Calculations on AuGaS2 (space group I-42d) with r2SCAN+D4 yield a volume of 21 A^3/atom.
Calculations on NbAgCu4 (space group F-43m) with DFT-LDA yield a ΔH_f of 0.1 eV/atom.
With GGA-PBEsol, we obtain for SnSi3 (space group P-3m1) (+1.5% uniaxial strain along [0001]) a volume of 24 A^3/atom.
With HSE12, we obtain for ordered InP0.5As0.5 (space group P3m1) a computed band-gap energy of 1.1 eV.
Calculations on Al2PSb (space group P-4m2) with B3LYP yield a computed band-gap energy of 1.9 eV.
With r²SCAN, we obtain for Sr2ZrPbO6 (space group Pm) a computed band-gap energy of 2.2 eV.
With PET-MAD-S 1.6 (machine-learned potential), we obtain for LaAgTe (space group P4/nmm) ([100] axis strained uniaxially by +0.75%) a volume of 30 A^3/atom.
With GGA-PBEsol, we obtain for TaTi2CN2 (space group Cm) a volume of 10 A^3/atom.